With r2SCAN+rVV10, we obtain for one He atom in SiO$_{2}$ (amorphous, low density) (deepest energy well in a single cell, centered 3.11 Å from the closest atom of the undisturbed matrix, with a closest contact of 3.12 Å between He and O) (remark: not checked against measurements; the glass is a bond-switching model) a gas insertion energy E$_{ins}$ (w.r.t. the free gas, negative for binding) of -0.04 eV and a ZPE correction to the solution energy of 0.01 eV.

Calculations on the reaction SiHBr3* → SiBr3* + H* on Si-terminated tetragonal WSi2(112) with RPBE//rev-vdW-DF2 (remark: not checked against measurements) yield a reaction energy at infinite separation of the adsorbed species of -1.34 eV.

Calculations on the reaction O-H* + WCl5 → O-WCl4* + HCl at a full inhibitor layer of acetylacetone (enol) (bound by Hacac + OH* → C5H7O2* + H2O; 3.6 per nm²) on amorphous Al2O3 with 7.2 OH per nm² (1.11 nm² cell, gas at 10 Pa) with transition-state theory on optB88-vdW//r2SCAN+rVV10 (remark: not checked against measurements; a surface atom is drawn up, over an unknown barrier; an unconfirmed saddle; one patch of a glass that a learned potential made; the slab has a lower form; with estimated vibrations) yield a log₁₀ of the net reaction rate per surface site (s⁻¹) at 250 °C, side reactions ignored of -7.6, a log₁₀ of the net reaction rate per surface site (s⁻¹) at 400 °C, side reactions ignored of -6.1 and a log₁₀ of the net reaction rate per surface site (s⁻¹) at 550 °C, side reactions ignored of -5.1.

With DD-PBE0 on r2SCAN+rVV10 geometries, we obtain for rutile TiO$_{2}$ with 1 Ti replaced by La and 1 interstitial hydrogen in a supercell of 16 formula units (most favorable arrangement found, P1 symmetry, no external stress) (remark: not checked against measurements; the rutile cell is partly reconstructed; the rutile cell can't hold a distortion that may lower it) a theoretical energy gap of 3.2 eV.

Calculations on a Zn atom (neighbours O at 1.91, 2.01, 2.07 and 2.34 Å; nearest metal Ga at 2.98 Å; 2.04 Å from the defect) at an O vacancy (charge +2; the missing O was bonded to 1 In, 1 Ga and 1 Zn; nearest metals Zn at 2.0 Å, Ga at 2.3 Å, In at 2.5 Å, Ga at 3.1 Å and Ga at 3.3 Å) in amorphous InGaZnO4 with r2SCAN meta-GGA (remark: such values missed their lab check; a learned potential made the glass) yield a ⁶⁷Zn quadrupole coupling constant (C_Q) of 39.7 MHz and a η$_{Q}$ of 0.13.

With r2SCAN+rVV10, we obtain for the band of the N-C stretch of CH3 bonded to N (mixed with the C-C stretch of CH3 bonded to C; skeletal bend at Hf bonded to Ge and three N; the lower in wavenumber of 2 such; 3 modes per cell) at the reacting site after the step Ge-H* + Hf(NEtMe)4 → Ge-Hf(NEtMe)3* + HNEtMe on Ge(100)-(2×1), with one H on each dimer atom (1.3 nm² cell) (remark: not checked against measurements; this method's intensities are noisy on Si and Ge, and weak ones by twofold or more; the product may have lower forms) an IR intensity per cell with the field normal to the surface of 15 km/mol.

With harmonic transition-state theory on optB88-vdW//rev-vdW-DF2, we obtain for Al(Me-amd)(C$_{2}$H$_{5}$)$_{2}$(ads) → Al(C$_{2}$H$_{5}$)$_{2}$(ads) + Me-amd(ads) on IrAl(110) (Al/Ir-terminated) (Me-amd: N,N'-dimethylacetamidinate) (remark: the same calculation in rev-vdW-DF2 missed its lab check on barriers) a log10(k$_{1}$/s⁻¹), forward step, T = 200 °C of 11.7, a log10(k$_{1}$/s⁻¹), forward step, T = 300 °C of 12.1, a log10(k$_{1}$/s⁻¹), forward step, T = 400 °C of 12.3, a log10 k$_{b}$ (s⁻¹ per site, unit coverages) at 300 °C of 12.2 and a log10 of the reaction probability per incident gas molecule at 300 °C of 0.0.

With PBE0-D3(BJ) on r2SCAN+rVV10 geometries, we obtain for the reaction La-O + H2O → La-OH + H-O of one molecule with one La-O bond in non-crystalline La$_{2}$Si$_{2}$O$_{7}$ (3-bond average, typical sites) (remark: the same calculation in r2SCAN+rVV10 missed its lab check on reaction energies; a learned potential made the glass; the search is unsure in glasses with a metal; many such bonds gave no path; at some sites the attacked bond doesn't fully break) a product-state energy with the free molecule plus empty glass as the zero of energy (negative = more stable) of -0.14 eV.

With r2SCAN+rVV10, we obtain for a Cl atom (bonded to Hf; one of 2 alike) of gaseous dichlorobis(cyclopentadienyl)hafnium (HfCp2Cl2) (single molecule in vacuum) a Cl-Hf bond distance of 2.40 Å.

Calculations on the dissociation of adsorbed Rh(acac)3 into adsorbed Rh(CH$_{3}$C(O)CHC(CH$_{2}$)O)(acac)2 and adsorbed H on Rh(211) (acac: acetylacetonate) with rev-vdW-DF2 (remark: this method missed its lab check) yield an activation barrier relative to the adsorbed reactant of 0.41 eV and a transition-state energy referenced to the vapor-phase reactant of -2.41 eV.

With r2SCAN+rVV10, we obtain for freestanding monolayer h-BN with C substituted at the N site (remark: the carrier is lower when delocalised; the conduction band edge is a weakly bound state; such values missed their lab check) a charge-state transition level (+/0) under the CBM of 5.86 eV.

With r2SCAN+rVV10, we obtain for rock salt Al0.83Sc0.17N with compensating vacancies on 2.08% of the cation sites and compensating vacancies on 2.08% of the N sites (σ = 0, single SQS configuration, Al$_{39}$Sc$_{8}$N$_{47}$) a cell length a of 4.135 Å.

Calculations on a defect pair of an O self-interstitial and an O self-interstitial in m-hafnia (charge -2, atom: O with 3 Hf at 2.06 to 2.28 Å and 4 O at 2.39 to 2.61 Å, 2.4 Å from the defect) with r2SCAN ΔSCF (remark: such values missed their lab check) yield an O 1s binding energy shift with respect to the corresponding site in the pristine bulk of -1.06 eV, an O 1s XPS chemical shift vs. the mean of all oxygen sites in the defect-free crystal of -1.30 eV, an O 1s initial-state CLS vs. the equivalent site in defect-free bulk of -0.90 eV and a final-state contribution to the O 1s core-level shift relative to the same site in the perfect crystal of -0.16 eV.

With binary-encounter-Bethe (BEB) theory on Hartree-Fock orbitals with an ωB97M-V threshold, we obtain for gaseous ZrCl3(StBu) (name: (tert-butanethiolato)trichlorozirconium) (remark: not checked against measurements; Hartree-Fock's electronic state may differ from DFT's) a ⟨σ$_{ion}$ v⟩ for Maxwellian electrons at kT_e = 2 eV of 4.7e-16 m³/s, a ⟨σ$_{ion}$ v⟩ for Maxwellian electrons at kT_e = 3 eV of 4.3e-15 m³/s, a ⟨σ$_{ion}$ v⟩ for Maxwellian electrons at kT_e = 5 eV of 3.1e-14 m³/s and a ⟨σ$_{ion}$ v⟩ for Maxwellian electrons at kT_e = 10 eV of 1.7e-13 m³/s.

Calculations on hexagonal Zr$_{6}$CuBi$_{2}$ (space group P-62m) (structure optimized with r2SCAN) with HSE06 + Boltzmann transport with a constant relaxation time (remark: the same calculation in r2SCAN missed its lab check on Hall coefficients for a constant mean free path; so anisotropic that a polycrystal's value can lie far from the mean) yield an ordinary Hall coefficient R$_{0}$ at 295 K in a weak field parallel to a (negative for electron-like carriers) of 0.786 ×10⁻¹⁰ m³/C, an ordinary weak-field Hall coefficient at 295 K with the field along the c axis (negative for electron-like carriers) of 29.4 ×10⁻¹⁰ m³/C and a 295 K ordinary Hall coeff. (low field, avg. over directions, − for electrons, + for holes) of 10.3 ×10⁻¹⁰ m³/C.

Calculations on Ta substituting for Al at the Σ5 (310)[001] symmetric tilt grain boundary in CsCl-type RuAl (3.55 solute atoms per nm²) with PBEsol + Landauer transport (remark: the same calculation in r2SCAN missed its lab check on pure metals' clean boundaries; the solute hardly binds there; the solute's site lies off the boundary plane; may not be converged) yield a Δγ$_{GB}$ (specific resistance change from the clean GB) of 0.15 fΩ m², an AR of 2.39 fΩ m², an electron reflection coefficient R (mean) of 75.8 % and a ballistic Landauer conductance per unit area of 0.3171 ×10¹⁵ S/m².